First-principles data

DFT (PBEsol) run on orthorhombic Zn₄Rh₃Ru₃Cr₂ (Pmmm), superlattice with 1/1 periodicity finished: density = 10.39 g/cm³, mean distance to the nearest neighbour = 2.532 Å, lattice constant a = 2.927 Å, lattice constant b = 5.886 Å, lattice constant c = 9.063 Å, mean distance from Rh to its 8 nearest neighbours = 2.579 Å
r2SCAN meta-GGA run on Ga4Se4TeS (Imm2), 1 + 1 superlattice finished: density = 4.412 g/cm³, mean distance to the nearest neighbour = 2.381 Å, lattice constant a = 7.031 Å, lattice constant b = 7.317 Å, lattice constant c = 11.04 Å, mean distance from Te to its 2 nearest neighbours = 2.561 Å
DFT (PBEsol) run on trigonal Ni₃Fe₃C₂ (P312), superlattice with 2/2 periodicity finished: density = 7.957 g/cm³, mean distance to the nearest neighbour = 1.877 Å, lattice constant a = 4.562 Å, lattice constant c = 8.513 Å, mean distance from Fe to its 2 nearest neighbours = 1.895 Å, mean distance from Ni to its 2 nearest neighbours = 1.867 Å
DFT (PBEsol) run on orthorhombic AuPt₈NiRu₂ (Pmm2), superlattice with 1/1 periodicity finished: density = 19.08 g/cm³, mean distance to the nearest neighbour = 2.678 Å, lattice constant a = 2.723 Å, lattice constant b = 4.528 Å, lattice constant c = 14.24 Å, mean distance from Ni to its 12 nearest neighbours = 2.701 Å
r2SCAN meta-GGA run on tetragonal PbIn₂ZnSr (I4mm) finished: density = 7.097 g/cm³, mean distance to the nearest neighbour = 2.899 Å, lattice constant a = 4.835 Å, lattice constant c = 11.81 Å, mean distance from Pb to its nearest neighbour = 2.705 Å
r2SCAN meta-GGA run on orthorhombic SnZn₂Co₂Ge (Amm2), superlattice with 1/1 periodicity finished: density = 7.815 g/cm³, mean distance to the nearest neighbour = 2.434 Å, lattice constant a = 4.293 Å, lattice constant b = 5.379 Å, lattice constant c = 8.095 Å, mean distance from Sn to its 6 nearest neighbours = 2.594 Å
r2SCAN meta-GGA run on monoclinic NiPt₂Zr₃ (P2₁/m) finished: density = 10.91 g/cm³, mean distance to the nearest neighbour = 2.737 Å, lattice constant a = 5.399 Å, lattice constant b = 4.251 Å, lattice constant c = 9.649 Å, β of the conventional cell = 96.54 °
r2SCAN meta-GGA run on orthorhombic Ga₂K₂O₂TeS (Pmm2), superlattice with 1/1 periodicity finished: density = 3.682 g/cm³, mean distance to the nearest neighbour = 2.236 Å, lattice constant a = 3.332 Å, lattice constant b = 4.016 Å, lattice constant c = 13.80 Å, mean distance from Te to its 2 nearest neighbours = 2.669 Å
HSE06 hybrid DFT run on monoclinic TiZrGe₂O₈ (P2/c), superlattice with 2/2 periodicity finished: density = 5.165 g/cm³, mean distance to the nearest neighbour = 1.782 Å, lattice constant a = 5.519 Å, lattice constant b = 9.212 Å, lattice constant c = 5.600 Å, β of the conventional cell = 111.3 °
HSE06 hybrid DFT run on tetragonal Zn₂TeSe (I4̄2d) finished: density = 5.404 g/cm³, mean distance to the nearest neighbour = 2.525 Å, lattice constant a = 5.920 Å, lattice constant c = 11.83 Å, mean distance from Te to its 4 nearest neighbours = 2.646 Å
HSE06 hybrid DFT run on cubic AlIrFeTi (F4̄3m) finished: density = 10.26 g/cm³, mean distance to the nearest neighbour = 2.570 Å, lattice constant a = 5.934 Å, mean distance from Al to its 8 nearest neighbours = 2.570 Å
r2SCAN meta-GGA run on trigonal Hg₂Cd₂SeTe₃ (P3m1), superlattice with 4/4 periodicity finished: density = 6.662 g/cm³, mean distance to the nearest neighbour = 2.777 Å, lattice constant a = 4.572 Å, lattice constant c = 29.95 Å, mean distance from Cd to its 4 nearest neighbours = 2.801 Å, mean distance from Hg to its 4 nearest neighbours = 2.807 Å
r2SCAN meta-GGA run on tetragonal AuSc₂Hf (P4/mmm) finished: density = 9.058 g/cm³, mean distance to the nearest neighbour = 3.005 Å, lattice constant a = 3.225 Å, lattice constant c = 8.205 Å, mean distance from Au to its 12 nearest neighbours = 3.035 Å
HSE06 hybrid DFT run on Si4N4SO (Cm) finished: density = 2.887 g/cm³, mean distance to the nearest neighbour = 1.733 Å, lattice constant a = 5.459 Å, lattice constant b = 9.444 Å, lattice constant c = 4.829 Å, β of the conventional cell = 90.71 °
r2SCAN meta-GGA run on orthorhombic Pt₃Rb₂Se₄ (Fmmm) finished: density = 7.088 g/cm³, mean distance to the nearest neighbour = 2.748 Å, lattice constant a = 6.603 Å, lattice constant b = 11.37 Å, lattice constant c = 13.39 Å, mean distance from Se to its 3 nearest neighbours = 2.474 Å
HSE06 hybrid DFT run on tetragonal Zn₂STe (I4̄2d) finished: density = 5.006 g/cm³, mean distance to the nearest neighbour = 2.442 Å, lattice constant a = 5.784 Å, lattice constant c = 11.52 Å, mean distance from Te to its 4 nearest neighbours = 2.640 Å